* CoFe3Li4O8 (R-3m, no. 166): r2SCAN+U Js 0.00 T, energetic preference for ferromagnetism over the lowest-lying alternative ordering -4 meV per magnetic atom